formula & case & functional & remark & surface stress along the 5.13 Å cell edge (tensile positive) [N/m] & τ⊥ (surface stress normal to the 5.13 Å cell edge, tension positive) [N/m] & surface shear stress magnitude along the 5.13 Å cell vector [N/m] \\
\hline
M-phase (P21/c) ZrO₂ (001) film with 6 layers of metal ions and vacuum on both sides & with 1 adsorbed HF per face in a 27 Å² surface unit cell & r²SCAN+rVV10 & not checked against measurements & 0.54 & 2.00 & 0.88 \\